First-principles data

Within PBEsol, Y2Ir2Co (space group Immm) (external pressure of 10 GPa) is found to have a longest Y–neighbour distance in the first coordination sphere of 3.450 Å and a relative volume variation of -5.941 %.

Within r²SCAN, SrYAgSe3 (space group Cmcm) (biaxially strained by +1% in the (100) plane) is found to have a longest Y–neighbour distance in the first coordination sphere of 2.975 Å and a perpendicular strain ε⊥ along the (100) normal of -0.541 %.

Within HSE06, Y4S3O4 (space group Amm2) is found to have a longest Y–neighbour distance in the first coordination sphere of 2.297 Å.

Within PBEsol, SmYCo (space group Immm) (remark: doubtful) is found to have a longest Y–neighbour distance in the first coordination sphere of 2.754 Å.

Within r²SCAN, Mg3Y4Co2 (space group P2/m) (+1.5% uniaxial strain along [100]) is found to have a longest Y–neighbour distance in the first coordination sphere of 2.892 Å and an average lateral strain of -0.536 %.

LaY5Sc2O12 (space group P1) (external pressure of 9 GPa) was studied in r²SCAN, where its longest Y–neighbour distance in the first coordination sphere equals 2.330 Å and its relative volume variation equals -5.256 %.

Y3SiN (space group Cmcm) was studied in r²SCAN, where its longest Y–neighbour distance in the first coordination sphere equals 2.466 Å.

Within r²SCAN, Y4SiO8 (space group C2/m) (external pressure of 1.5 GPa) is found to have a longest Y–neighbour distance in the first coordination sphere of 2.510 Å and a relative volume variation of -1.008 %.

YHfNO2 (space group I212121) was studied in HSE06, where its longest Y–neighbour distance in the first coordination sphere equals 2.361 Å.

Y2TaN3O (space group Immm) (at 15 GPa) was studied in HSE06, where its longest Y–neighbour distance in the first coordination sphere equals 2.139 Å and its relative volume variation equals -6.199 %.

YAuOS (space group Cmme) was studied in HSE06, where its longest Y–neighbour distance in the first coordination sphere equals 2.249 Å.

YGe3 (space group Cmcm) (biaxially strained by +1% in the (100) plane) was studied in r²SCAN, where its longest Y–neighbour distance in the first coordination sphere equals 3.270 Å and its perpendicular strain ε⊥ along the (100) normal equals -0.710 %.

Within r²SCAN, Mg2CdY3Cu3 (space group Amm2) (biaxially strained by -2.25% in the (001) plane) is found to have a longest Y–neighbour distance in the first coordination sphere of 3.354 Å and a perpendicular strain ε⊥ along the (001) normal of 2.340 %.

Within r²SCAN, Y6Ir3CoNi2Zn3 (space group Imm2) (-1.5% uniaxial strain along [001]) is found to have a longest Y–neighbour distance in the first coordination sphere of 3.556 Å.

Y2NiZn (space group P21/m) (uniaxially strained by +1.6% along [001]) was studied in r²SCAN, where its longest Y–neighbour distance in the first coordination sphere equals 3.140 Å and its average lateral strain equals -0.589 %.

YScSe2O6F2 (space group Pm) (biaxially strained by +1.6% in the (010) plane) was studied in r²SCAN, where its longest Y–neighbour distance in the first coordination sphere equals 2.376 Å and its perpendicular strain ε⊥ along the (010) normal equals -0.487 %.

YLuAu6 (space group Pmm2) (uniaxially strained by +0.75% along [001]) was studied in r²SCAN, where its longest Y–neighbour distance in the first coordination sphere equals 3.063 Å and its average lateral strain equals -0.299 %.

Within r²SCAN, Y2Pt6Al (space group C2/m) (+0.75% biaxial strain in the (001) plane) is found to have a longest Y–neighbour distance in the first coordination sphere of 3.665 Å and a perpendicular strain ε⊥ along the (001) normal of -0.772 %.

La3Y2LuO9 (space group P3m1) (biaxially strained by -0.75% in the (10-10) plane) was studied in r²SCAN (remark: doubtful: the result may have an error that comes from the set-up or the analysis), where its longest Y–neighbour distance in the first coordination sphere equals 2.605 Å.

SrYMg4Pt2 (space group Amm2) (uniaxially strained by -1% along [100]) was studied in r²SCAN, where its longest Y–neighbour distance in the first coordination sphere equals 3.496 Å and its average lateral strain equals 0.297 %.

Y2C3N6 (space group C2/m) (uniaxially strained by -1% along [010]) was studied in HSE06, where its longest Y–neighbour distance in the first coordination sphere equals 2.520 Å and its average lateral strain equals 0.224 %.

Within HSE06, Y4N2STe2 (space group C2/m) (uniaxially strained by -1.6% along [001]) is found to have a longest Y–neighbour distance in the first coordination sphere of 2.328 Å and an average lateral strain of 0.454 %.

YNiCu (space group Pmma) (-1% biaxial strain in the (100) plane) was studied in r²SCAN, where its longest Y–neighbour distance in the first coordination sphere equals 3.090 Å and its perpendicular strain ε⊥ along the (100) normal equals 1.220 %.

Y2ScAlN4 (space group C2/m) (uniaxially strained by +2% along [010]) was studied in PBEsol, where its longest Y–neighbour distance in the first coordination sphere equals 2.386 Å and its average lateral strain equals -0.522 %.